CuSr₂O₂ClI (100) [I4mm], 5.9-Å-thick slab by hybrid DFT (HSE06) => N(E) within ~0.2 eV of E_F 0.160 states/eV per atom
Mg-Pt-In compound MgPtIn, film with its surfaces parallel to the (110) planes, approximately 11 Å thick by HISS+SOC (remark: doubtful) => workfunction 4.07 eV
ordered Cd₀.₇₅Hg₀.₂₅Se₀.₂₅Te₀.₇₅ [Cm] by Stillinger-Weber (force field) => average volume per atom 32.4 A^3/atom
ZrCs₂Cl₄Br₂ (001) [C2/m], 12.2-Å-thick slab by HSEsol => electron affinity 2.82 eV